Calculated properties

formula	method	remark	result
Ga2S3 (010) covered by AgScO2 (11-20)	r²SCAN+rVV10	-	shortest interatomic distance across the interface 1.87 angstrom
Pd(001) on Sr2TiO4(001) (K2NiF4 structure)	r²SCAN+rVV10 with HSE06 band edges	-	ΦBn 1.29 eV
Ni3B contact on Ge (100)	r2SCAN meta-GGA	-	specific interfacial energy 0.66 J/m²
C2/c Pd5B2(100) on I-42d CuAlSe2(103)	r²SCAN+rVV10 with HSE06 band edges	this method failed a lab check: a barrier's change between two metals on one substrate	ΦBn 1.41 eV; ΦBp 0.90 eV
Co2MnSi (110) covered by TiSb2 (101)	r²SCAN+rVV10	-	interface separation energy 2.45 J/m²; shortest interatomic distance across the interface 2.45 angstrom; ΔΦ (film relative to the substrate) -0.39 eV
CoSi2 (111) covered by Rh2P (111)	r²SCAN+rVV10	-	interface separation energy 3.27 J/m²; shortest interatomic distance across the interface 2.54 angstrom; ΔΦ (film relative to the substrate) -0.58 eV
ZrPt3 contact on CdSe (0001)	r2SCAN meta-GGA	-	specific interfacial energy 1.09 J/m²
β-Al1.5In0.25Ga0.25O3/β-Ga1.25Al0.75O3 (substrate: β-Al1.5In0.25Ga0.25O3(−201))	a dielectric-dependent hybrid + SOC	this method failed a lab check: barrier for holes	ΔEv (first layer relative to the second layer) -0.012 eV